Q: What does WC give for Ga3Zn3Zr2 (Pmmm)?
A: The density of states within about 0.4 eV of the Fermi energy is 0.260 states/eV per atom.

Q: What does HSE06 give for C substituting for B in Pt3B2 (R-3c) (1 in 16)?
A: The energy of substitution is 3.38 eV.

Q: What does r2SCAN+D3(BJ) give for In substituting for Sn in Mg4HfSnO8 (F-43m) (1 in 4)?
A: The energy of substitution is 2.62 eV.

Task: estimate the PBEsol result for AlFeMnV(110) (F-43m) (film thickness 8.0 Å) (remark: doubtful).
Answer: E_surf 2.83 J m-2

Q: What does PBEsol give for AlBiNbO8Ta (P2)?
A: The ΔEf is -2.54 eV per atom.

Task: estimate the r²SCAN result for a neutral Y vacancy in YAgHfS4 (Imma) (28-atom cell).
Answer: average outward displacement of the defect's nearest neighbors -0.015 Å and largest atomic shift in the host crystal 0.168 Å

Q: What does HSE06 give for Al5Co (P-3m1)?
A: The density of states within about 0.4 eV of the Fermi energy is 0.362 states/eV per atom, the spin polarisation in the vicinity of the Fermi level is -10.37 % and the maximum spin magnetic moment on a single atom is 1.420 Bohr magnetons.

Q: What does HSE06 give for the (010) surface of SrCaO4 (C2/m) (7.1 Å film)?
A: The E_surf is 0.64 J m-2.

Q: What does r²SCAN give for Sn substituting for In (site 5 of 5) in In5Ga2P4As3 (Cm) (1 in 10)?
A: The a-axis lattice constant is 18.10 Å, the length of lattice vector b is 4.158 Å, the unit cell dimension c is 10.21 Å, the average distance from the impurity site to the 4 nearest atoms is 2.626 Å and the relative change in mean atomic volume is 1.128 %.

Q: What does PET-MAD-S 1.6 (machine-learned potential) give for BaCa3Sb4Sn2 (C2)?
A: The polycrystalline transverse sound velocity is 1.915 km s⁻¹ and the Debye temperature ΘD from the average sound velocity is 202.1 K.

Task: estimate the PBEsol result for PPdSr (I4_1md).
Answer: lowest optical-branch frequency at the BZ center (negative for an imaginary mode) 102.9 cm^-1

Q: What does PBEsol give for the point defect Ga_Cu in CuO3Sr2 (Immm) (1 of 5 replaced) (remark: doubtful: the average over energy may be far from the value at the Fermi level itself, and can even change the other way)?
A: The density of states within about 0.4 eV of the Fermi energy is 0.145 states/eV per atom.